Calculated properties

[HSE06] Ni2Pt3Y (space group #191), H_i[0], 36-atom cell: density of states within about 0.4 eV of the Fermi level = 0.601 states/eV per atom
[PET-OMat-S (machine-learned potential)] Mg2YGa4 (space group C2/c), (001) surface, 5.7 Å film: surface energy = 0.78 J/m²
[WC] OSSc2Zr6 (space group #225): calculated band gap = 0.00 eV
[r²SCAN] AsGa3P2 (space group #9), As_P[0] (site 1 of 2), 36-atom cell, from the pure elements: formation energy = 0.16 eV
[HSE06] Fe3Ni4Pt (space group #65): formation energy = -0.28 eV per atom
[PBEsol] IrO8Ti2W (space group #35): density of states within about 0.4 eV of the Fermi level = 0.195 states/eV per atom, shear modulus (Hill average) = 100.8 GPa, Young's modulus (Hill average) = 266.5 GPa, Poisson's ratio (Hill average) = 0.322
[AM05] CaCuIn2 (space group #63), Zr_Ca, 1 in 8 (remark: doubtful: it includes the strain energy of another functional's geometry): substitution energy = 1.01 eV
[HSE06] ordered GaP0.5As0.5, slab model of the (110) surface, about 10 Å thick, with N for the outermost As (remark: doubtful: the cells may differ in a second way, such as a distortion that only some of them made, so their differences needn't come from the stated change): ionization potential = 4.94 eV